formula, case, functional, remark, "E_t − E_v (+2/+1), a-InGaZn4O7 [eV]", "E_t − E_v (+2/0), a-InGaZn4O7 [eV]"
near-interface oxygen vacancy in a-Al2O3/a-InGaZn4O7, "3-coordinated site (all In) in amorphous InGaZn4O7, 2.6 Å away from interface 2", DFT-r2SCAN, one site in one model; one charge is only metastable; the glass itself may hold the carrier; not converged with the cell's size; a lower structure may be missing; the same calculation in HSE06 missed its lab check, 1.39, 1.43